HSE06 gives an added S atom (bonded to 2 O at 1.64 to 1.66 Å with an angle of 98°; 1.3 Å into the amorphous In3GaZn2O8 from the interface) at an O vacancy with added S (charge +4; 1.3 Å into the amorphous In3GaZn2O8 from the interface) in a stack of a-Al₂O₃ on a-In₃GaZn₂O₈ (remark: one small model of the interface; includes a wider rearrangement of the stack; atoms move off their sites; the passivant doesn't stay bonded at the defect) an intrinsic-atomic-orbital (IAO) charge of S (ground state) of 0.77 e.